DFT results

According to transition-state theory on optB88-vdW//r2SCAN+rVV10, HfCl4 adsorbed on a full inhibitor layer of iodoethane (bound by EtI → C2H4* + I* + ½ H2; 2.7 per nm²), less one molecule per cell, on clean W(110) (1.48 nm² supercell) (remark: not checked against measurements; the inhibitors move aside, over an unknown barrier; the reference layer relaxed to a lower form; with estimated vibrations) has a Arrhenius activation energy of molecular desorption (250 °C) of 1.50 eV, a log10 of the rate constant of molecular desorption in s⁻¹ (150 °C) of -0.1, a log10 of the rate constant of molecular desorption in s⁻¹ (250 °C) of 3.3 and a log10 of the rate constant of molecular desorption in s⁻¹ (350 °C) of 5.6.
At the LAK on r2SCAN geometries level, a Zn atom (bonded to 4 O; 3.45 Å from the defect) at interstitial H (charge -1; as H on metal; nearest metals Ga at 1.6 Å, Zn at 2.0 Å, Zn at 2.1 Å, Zn at 3.2 Å and Zn at 3.3 Å) in amorphous In-Ga-Zn-O (In:Ga:Zn = 1:3:6) (remark: such values missed their lab check; a learned potential made the glass; usually not the lowest form at this charge) shows a quadrupole coupling C_Q of ⁶⁷Zn of -13.4 MHz.
At the rev-vdW-DF2//r2SCAN+rVV10 level, the removal of one surface atom as TiBr4(g) on pristine rutile TiO₂(110) after adsorption of 5.2 HBr/nm² (1.15 nm² surface cell) (remark: not checked against measurements; an upper bound; sensitive to the slab's thickness) shows a removal energy (at the easiest site found, with any ligands taken from the surface) of 2.21 eV.
According to PBE0-D3(BJ)//ωB97X-D3(BJ), the gas-phase dissociative electron attachment e⁻ + ZrCpH2 → ZrH2 + Cp⁻ (remark: not checked against measurements) has a thermochemical threshold energy at 0 K of 2.86 eV.
According to harmonic transition-state theory on optB88-vdW//rev-vdW-DF2, the formation of SiCl* and Me-amd* from SiClN(C(CH₃)(NCH₃))(CH₃)* on the Ni-terminated (100) facet of δ-Ni₂Si (indexed with b < a < c) (Me-amd: N,N'-dimethylacetamidinate) (remark: the same calculation in rev-vdW-DF2 missed its lab check on barriers) has a log10 of the forward rate constant in s⁻¹ (200 °C) of 6.0, a log10 of the forward rate constant in s⁻¹ (300 °C) of 7.1, a log10 of the forward rate constant in s⁻¹ (400 °C) of 7.9 and a log10 of the backward rate constant in s⁻¹ (300 °C, per site at unit coverages) of 9.5.
At the r2SCAN+rVV10 level, the reaction Ru(chd)(CO)3 → Ru(chd)(CO)2* + CO* (Ru(chd)(CO)3 = tricarbonyl(1,3-cyclohexadiene)ruthenium) at a full inhibitor layer of butanethiol (bound by BuSH → C4H9S* + ½ H2; 5.7 per nm²) on bare Ru(0001) (1.57 nm² cell) (remark: not checked against measurements; a spectator ligand has slipped on or left its metal; the inhibitors move aside, over an unknown barrier) shows a reaction energy (from the separated reactants to the adsorbed products) of 0.77 eV.
According to DD-PBE0, a peroxide defect formed by hole self-trapping (charge state +2) in low-density a-InGaZnO₄ (5.53 g/cm³) (within a few Å of an O site at the valence band maximum, originally coordinated to one Ga (1.95 Å) and three Zn (1.97, 2.04, 2.08 Å)) (remark: a learned potential made the glass; not checked against measurements, and a related check on crystals missed; one site in one model) has a transition level below conduction band (+2/0) of 2.02 eV and a transition level above valence band (+2/0) of 1.47 eV.
At the r2SCAN+rVV10 level, H2 adsorbed on a full inhibitor layer of bis(dimethylamino)dimethylsilane (bound by SiMe2(NMe2)2 + H* → SiC4H12N* + C2H7N; 1.7 per nm²) on amorphous HfO₂ with 6.7 OH/nm² (1.19 nm² supercell) (remark: this method missed its lab check on layers' densities and losses; one patch of a glass that a learned potential made) shows a molecular adsorption energy (negative if bound) of -0.05 eV.